First-principles data

Y₂PTe (space group R3̄m) by MACE-MPA-0 (machine-learned potential) -> elastic constant C44 54.44 GPa, Poisson's ratio (Hill average) 0.235